Computed values

rev-vdW-DF2//r2SCAN+rVV10 run on initially bare RuAl(110), after adsorbing 16.0 O per nm², 1.00 nm² cell (remark: a rebuilt layer, which a real surface needn't reach; r2SCAN+rVV10 missed its lab check on level shifts; r2SCAN+rVV10's magnetism here may be an artefact) finished: work function Φ = 5.09 eV, modification-induced work function change, ΔΦ = 0.16 eV